Simulation summary

When Sc₂Ir₄SnGe in No. 123 (1/1 superlattice) is calculated with PBEsol, the θD^el is 346.2 K.
We ran MACE-MPA-0 (machine-learned potential) on ZnGaPO in No. 26 and found that its θD^el is 358.3 K.
We ran MACE-MPA-0 (machine-learned potential) on LiAgP2 in Cc (remark: doubtful) and found that its θD^el is 258.2 K.
When SrCaO₂ in No. 166 (1/1 superlattice) is calculated with r2SCAN, the θD^el is 528.2 K.
We ran PBEsol on BaSiGe in P2/m (1 + 1 superlattice) and found that its θD^el is 285.8 K.
We ran MACE-MPA-0+D3(BJ) (machine-learned potential) on ZnCdTi₂O₆ in No. 146 (1/1 superlattice) and found that its θD^el is 503.0 K.
When Ti2MgZnGa2 in P-3m1 (2 + 2 superlattice) is calculated with r2SCAN, the θD^el is 472.1 K.
When In2SeS in P2/m (1 + 1 superlattice) is calculated with SevenNet-l3i5 (machine-learned potential) (remark: doubtful: it relaxed to a cell whose proportions differ from the given one's by over 8%), the θD^el is 160.2 K.